According to PBE0, Lu4B2O9 (P21/c) has a ΔEf of -3.35 eV per atom.
At the r2SCAN level, ScHfSi2 (Amm2) shows a ΔEf of -0.85 eV per atom.
According to r2SCAN, CoNiGa2 (Fm-3m) (spin-restricted) has a ΔEf of -0.22 eV per atom.
According to PBE, CuHgSI (Pna21) has a ΔEf of -0.22 eV per atom.
According to r2SCAN+rVV10, ZrSnSe3 (R-3) has a ΔEf of -1.04 eV per atom.
At the r2SCAN+U level, Rb2Mn2O3(SeO3)2 (R3m) shows a ΔEf of -1.54 eV per atom.
According to r2SCAN+rVV10, Cs2PtI5 (P4/mmm) has a ΔEf of -1.01 eV per atom.
According to r2SCAN+rVV10, BaAg2CdSb2 (R-3m) has a ΔEf of -0.36 eV per atom.
At the r2SCAN level, LiCoRhO4 (Imma) shows a ΔEf of -1.37 eV per atom.
At the r2SCAN+rVV10 level, corundum-type Lu2S3 shows a ΔEf of -2.32 eV per atom.
According to LDA, Bi2I3Cl3 (Fdd2) has a ΔEf of -0.77 eV per atom.
According to r2SCAN, LuMg2 (I4/mmm) has a ΔEf of -0.03 eV per atom.